We ran r²SCAN+rVV10 on MnSnSe4 (space group P2/m) (at 300 K) (remark: metallic, and in good metals electrons carry most of the heat; the lattice part leaves out scattering by electrons, so may be too high) and found that its phonon thermal conductivity (κ_ph) is 8.7 W/mK, its lattice contribution to thermal conductivity in the isotopically pure limit is 8.9 W/mK, its phonon thermal conductivity κ_ph in grains of size 100 nm is 5.1 W/mK, its phonon thermal diffusivity D_ph is 5.3 mm²/s, its constant-volume heat capacity is 1.64 MJ/(m³ K) and its anharmonic linewidth/frequency (heat-capacity-weighted, %) is 1.1.